According to GGA-PBEsol, In substituting for Si (site 2 of 4) in Si3C2Ge (space group Pmm2) (1 in 12) has a D(E) averaged from about 0.4 eV below to about 0.4 eV above E_F of 0.115 states/eV per atom. According to PBE+D3(BJ), a neutral Se-on-Mo antisite in TaMoS2Se2 (space group P-6m2) (24-atom cell) has a D(E) averaged from about 0.4 eV below to about 0.4 eV above E_F of 0.521 states/eV per atom. At the r2SCAN+rVV10+SOC level, the neutral Mo vacancy (V_{Mo}) in gamma-CMo (periodic cell with 36 atoms) shows a D(E) averaged from about 0.4 eV below to about 0.4 eV above E_F of 0.280 states/eV per atom. At the PBE+D3(BJ) level, a neutral Ti interstitial (Ti_{i}) in HfS2Se2Ti (space group P-3m1) (periodic cell with 24 atoms) (remark: doubtful: the average over energy may be far from the value at the Fermi level itself, and can even change the other way) shows a D(E) averaged from about 0.4 eV below to about 0.4 eV above E_F of 0.438 states/eV per atom. At the GGA-PBE level, NiFe (space group R-3m) shows a D(E) averaged from about 0.4 eV below to about 0.4 eV above E_F of 1.067 states/eV per atom, a spin polarisation of the electronic states near the Fermi level of -50.69 % and a maximum site-projected spin moment of 2.520 μ_B. Experimentally, Fe0.5Ni0.5 (alloy, Fm-3m) has an ordered moment of 2.6 μB (for Fe, neutron diffraction and magnetometry). According to r²SCAN, gamma-TiAl (space group P4/mmm) has a D(E) averaged from about 0.4 eV below to about 0.4 eV above E_F of 0.794 states/eV per atom. At the optB88-vdW level, Li2NbO6Os (space group R3) (remark: doubtful) shows a D(E) averaged from about 0.4 eV below to about 0.4 eV above E_F of 0.515 states/eV per atom. According to GGA-PBEsol, Sb substituting for Ge in Sn2CGe (space group P3m1) (1 in 9) has a D(E) averaged from about 0.4 eV below to about 0.4 eV above E_F of 0.250 states/eV per atom.